monoclinic PtNiGeSi [Pm] by WC -> near-Fermi-level density of states (DOS, window half-width ≈ 0.2 eV) 0.352 states/eV per atom
rhombohedral ordered Sc₀.₄In₀.₄Ga₀.₂N [R3m] by GGA-PBEsol (remark: doubtful) -> harmonic mean of the directional hole effective masses 0.447 m₀